First-principles data

HISS gives In5Sr (100) in Cmmm (t_film = 4.7 Å) (remark: doubtful) a density of states within about 0.2 eV of the Fermi energy of 0.504 states/eV per atom.

PBEsol+DMFT predicts that a neutral O vacancy (3-fold site) in BaNiSe2O8 in R-3 (36-atom cell) has a maximum dynamically screened moment of a d shell in the paramagnetic state of 1.885 μ_B and a largest unscreened (instantaneous) d-shell local moment of 1.919 μ_B.

optPBE-vdW predicts that a neutral platinum antisite on the zirconium site in AlPt6Zr in P4/mmm (32-atom simulation cell, with respect to the elemental phases) (remark: doubtful: it includes the strain energy of another functional's geometry) has a formation enthalpy of 4.6 eV.

hybrid DFT (HSE06) gives the (11-20) surface of Mg2Zn3S2Te3 in R3m (6.3 Å film) a computed band gap of 3.0 eV.

DFT (PBEsol) predicts that Al3Cu3SiSe8 in P-4 has an effective mass of electrons of 0.16 m_e.

DFT (LDA) gives As substituting for Sb in Ni2Sn2Sb in P-1 (1 in 6) a density of states within about 0.4 eV of the Fermi energy of 0.457 states/eV per atom.

r2SCAN+SOC gives Ag7Pd2 (0001) in P-31m (t_film = 13.9 Å) a vacuum work function of 4.4 eV.

DFT (PBEsol) predicts that a neutral sodium antisite on the barium site (site 1 of 2) in Ru2Ba3NaO9 in P-3m1 (30-atom simulation cell, with respect to the elemental phases) has a formation enthalpy of 4.0 eV.

DFT (PBEsol) predicts that Na substituting for Fe in FeSi2 in P4/mmm (12.5% Na) has a density of states within about 0.4 eV of the Fermi energy of 0.422 states/eV per atom, a spin polarization near the Fermi level of 4.98 %, a total spin moment m_s of the cell of 0.540 μ_B and a maximum site-projected spin moment of 0.109 μ_B.

DFT (PBEsol) gives CoCu4Al5 in C2/m an average volume per atom of 13 Å^3/atom.

BEEF-vdW predicts that a neutral Nb vacancy in ScSi2NbO8 in I-4 (48-atom cell) has a computed largest spacing between adjacent energy levels near the Fermi level of 1.261 eV and a computed energy separation between the highest filled and lowest empty states of 0.000 eV.

EAM (force field) gives Al5Ag3 (110) in P4/mmm (t_film = 10.1 Å) a surface energy of 1.0 J m⁻².

rVV10 predicts that a sheet of ordered Hf0.5Ti0.5SSe in Pm (number of layers: 2) has an energy of cleavage of 0.4 J m⁻².

DFT (LDA) predicts that a germanium dopant on an antimony site in ullmannite nickel antimony sulfide (1 in every 8 substituted) has a density of states within about 0.4 eV of the Fermi energy of 0.476 states/eV per atom.

OFR2 predicts that a copper dopant on a cobalt site in Pb3CoZr5 in P6_3/mcm (1 in every 4 substituted) (remark: doubtful: it includes the strain energy of another functional's geometry) has a substitution energy of 0.1 eV.

DFT (r2SCAN) predicts that the neutral vanadium vacancy in CrMoV2 in P4/mmm (32-atom simulation cell, with respect to the elemental phases) has a formation enthalpy of 3.7 eV.

SOGGA predicts that ZnAg4Sc5 (101) in P4/mmm (t_film = 9.9 Å) has a vacuum work function of 3.5 eV.

HSE12s+SOC predicts that a sheet of ReSeTe has a CBM depth below vacuum of 3.7 eV.

hybrid DFT (HSE06) gives SnCuBaSb (001) in Cmcm (t_film = 12.0 Å) a computed band gap of 0.0 eV.

DFT (r2SCAN) gives Y5LaAs6 (010) in C2/m (t_film = 6.2 Å) a vacuum work function of 3.9 eV.

DFT (r2SCAN) predicts that NiPt5GeSi2 (010) in Amm2 (t_film = 11.5 Å) has a surface energy of 1.5 J m⁻².

hybrid DFT (HSE06) gives a (100) film of Ru2ZrSi2 (roughly 8 angstroms thick, using the ordered phase's crystallographic axes, outermost ruthenium atoms replaced by nickel) a computed band gap of 0.0 eV.

MACE-MPA-0 (machine-learned potential) gives Zn4Pt5Fe (110) in P4/mmm (t_film = 7.9 Å) a surface energy of 1.6 J m⁻².

DFT (PBEsol) gives a (100) film of Zn2InAl2 (about 10 Å thick (on the ordered crystal's own axes), with Sn for the outermost In) a vacuum work function of 4.4 eV.